Computed values

Compound	System	Functional	Remark	Result
hydroxylated (-111) surface of monoclinic ZrO2, with 4.5 bridging OH groups per nm²	reaction [C5H13O2Si]* + HfCl4 → Cl* + [C5H13O2Si]HfCl3* at a full inhibitor layer of trimethoxy(propyl)silane (bound by Si(nPr)(OMe)3 + H* → SiC5H13O2* + CH4O; 2.3 per nm²), less one molecule per cell,, 1.33 nm² cell	r2SCAN+rVV10	not checked against measurements	transition-state energy relative to the separated reactants 0.02 eV; transition-state energy relative to the adsorbed state 3.22 eV
vacant O site in amorphous In–Ga–Zn oxide (In:Ga:Zn = 1:2:1)	171-atom sample no. 3, Fermi level at the conduction band minimum, against ½O2	r2SCAN meta-GGA	a learned potential made the glass; not checked against measurements; corrected for the glass's own relaxation	defect formation energy at the lowest-energy site, q = +2 2.34 eV
reaction Mo(cyclo[C(CHCH3)CHCHCHCH])(EtCp)* → Mo(EtCp)* + cyclo[C(CHCH3)CHCHCHCH]* on Mo(110)	-	rev-vdW-DF2	-	d_TS(Mo-C), breaking bond 3.19 Å; magnitude of the TS imaginary frequency with the slab atoms held fixed 154 cm-1; net Bader charge on the adsorbate in the activated complex -1.17 e; zero-point energy correction to the forward activation energy -0.04 eV
amorphous In-Ga-Zn-O (In:Ga:Zn = 1:1:2)	O atom (of a hydroxyl; neighbours Ga at 1.91 Å (which has 4 O), Zn at 2.00 Å (4 O); H at 0.968 Å; 0.97 Å from the defect) at interstitial H (charge +1; as a hydroxyl; nearest metals Ga at 2.4 Å, Zn at 2.5 Å, Ga at 3.2 Å, In at 3.3 Å and In at 3.6 Å), 1 eV broadening, energy scale calibrated to ZnO's measured peak	LAK with a full core hole on r2SCAN geometries	not checked against measurements; a learned potential made the glass	O K-edge XAS cross section at the maximum of the sole peak 1.73 Mb